Calculated properties

When amorphous Si23B18.1O30.6N28.3 is calculated with r2SCAN with HSE06's shift (remark: a learned potential made the glass), the calculated Tauc bandgap Eg is 5.18 eV and the refractive index (633 nm) is 1.747.

When amorphous zirconium niobium oxide (Zr0.6Nb0.4O2.2) is calculated with r2SCAN with HSE06's shift (remark: a learned potential made the glass), the calculated Tauc bandgap Eg is 4.43 eV and the refractive index (633 nm) is 2.211.

When amorphous Si50B45K5 oxide is calculated with r2SCAN with HSE06's shift (remark: a learned potential made the glass), the calculated Tauc bandgap Eg is 7.84 eV and the refractive index (633 nm) is 1.474.

When amorphous silicon boron aluminum oxide (Si0.61B0.28Al0.11O1.805) is calculated with r2SCAN with HSE06's shift (remark: a learned potential made the glass), the calculated Tauc bandgap Eg is 7.45 eV and the refractive index (633 nm) is 1.495.

We ran r2SCAN with HSE06's shift on amorphous Hf28.2La11.5O33.8N26.5 (remark: a learned potential made the glass) and found that its calculated Tauc bandgap Eg is 3.40 eV and its refractive index (633 nm) is 2.397.

We ran r2SCAN with HSE06's shift on amorphous Si23.8Y8.4Al6.1O46.3N15.4 (remark: a learned potential made the glass) and found that its calculated Tauc bandgap Eg is 5.15 eV and its refractive index (633 nm) is 1.775.

We ran r2SCAN with HSE06's shift on amorphous Si94Al6 oxide (remark: a learned potential made the glass) and found that its calculated Tauc bandgap Eg is 7.57 eV and its refractive index (633 nm) is 1.469.

We ran r2SCAN with HSE06's shift on amorphous Al50Si50 oxynitride with 11% N (remark: a learned potential made the glass) and found that its calculated Tauc bandgap Eg is 5.91 eV and its refractive index (633 nm) is 1.638.

We ran r2SCAN with HSE06's shift on amorphous Se-Sb-Te (40 at.% Sb and 12 at.% Te, balance Se) (remark: a learned potential made the glass; this method failed a lab check: Tauc gap, between like materials) and found that its calculated Tauc bandgap Eg is 1.15 eV.

We ran r2SCAN with HSE06's shift on amorphous (Ta0.77Nb0.23)2O5 (remark: a learned potential made the glass) and found that its calculated Tauc bandgap Eg is 4.37 eV and its refractive index (633 nm) is 2.123.

When amorphous Ge2As3Sb2Te3 is calculated with r2SCAN with HSE06's shift (remark: a learned potential made the glass; this method failed a lab check: Tauc gap, between like materials), the calculated Tauc bandgap Eg is 0.558 eV.

We ran r2SCAN with HSE06's shift on amorphous La-Zr-O (cation ratio La:Zr = 92:8) (remark: a learned potential made the glass) and found that its calculated Tauc bandgap Eg is 5.06 eV and its refractive index (633 nm) is 2.089.